Computed values

| compound | space group | case | functional | remark | result | experiment |
|---|---|---|---|---|---|---|
| Ni8Ir3 | C2/m | - | DFT (r2SCAN) | - | shear modulus 109 GPa; Young's modulus 283 GPa | - |
| (10-11)-oriented HoAu3Al7 surface | R-3c | - | DFT-PBEsol | - | surface energy 1.42 J/m² | - |
| Ruddlesden-Popper Sr3Fe2O6 | - | - | r2SCAN+U | - | free path beyond which half of the heat is carried at 300 K by the Boltzmann equation in r2SCAN+U 23.1 nm; share of the heat-carrying phonons' scattering that is by four-phonon collisions at 300 K by the Boltzmann equation in r2SCAN+U 9.6 % | - |
| Sr2InOsO6 | P21/c | - | DFT (r2SCAN) | - | magnetic moment 0.00 μB per atom | - |
| Li2SiO3 | Cmc21 | - | PBE0 | - | computed band gap 7.92 eV | - |
| Ag2CdSiSe2S2 | C2 | - | DFT (r2SCAN) | without LO-TO splitting | highest zone-center phonon 493 cm⁻¹ | - |
| Cu3ScSe3 | R-3 | - | hybrid DFT (HSE06) | - | computed least direct gap 1.83 eV | - |
| Ti3B4 | Immm | (001) surface | DFT (r2SCAN) | - | surface energy 2.32 J/m² | - |
| BiNbO4 | Pbcn | - | hybrid DFT (HSE06) | - | computed band gap 3.58 eV | BiNbO4 (phase not stated): band gap 3.5 eV |
| Sr4CaAl9 | R-3m | - | DFT (r2SCAN) | - | density 3.02 g/cm³; energy above competing phases 28 meV/atom; cohesive energy 3.25 eV/atom; states at Fermi level 0.43 per eV per atom | - |
| TlGaTe2 | I4/mcm | - | HSE06, with r2SCAN's spin-orbit correction | - | computed band gap in the photodiode 0.71 eV | - |
| SnSi3O8 | P3221 | gap: G0W0 | the Bethe-Salpeter equation (on r2SCAN's bands) | - | binding energy of the lowest singlet exciton by the Bethe-Salpeter equation 1.518 eV; height of the first bright exciton above the lowest singlet 106 meV; separation of the lowest singlet from the first that isn't dark 0.000 meV; total oscillator strength of the first bright exciton 0.41 per nm³; best-polarised oscillator strength of the first bright exciton 1.2 per nm³; height of the lowest singlet exciton above the lowest triplet 365.1 meV | - |
| YSnGe | Cmcm | - | DFT (r2SCAN) | - | volume 23.9 Å³ per atom | - |
| Au2Sb | P-3m1 | - | r2SCAN+rVV10 | - | magnetic moment 0.00 μB per atom | - |
| distorted perovskite SrHfS3 | - | - | DFT (r2SCAN) | - | bulk modulus 79 GPa | - |
| Fe2Co5 | C2/m | - | DFT (r2SCAN) | - | bulk modulus 200 GPa | - |